Simulation summary

Within r2SCAN meta-GGA, GaSc6Si2 (P-62m) is found to have a volume of 20.7 Å3/atom.
Ga2Sr3O6 (I4/mmm) was studied in r2SCAN meta-GGA, where its effective mass of electrons equals 0.41 m₀.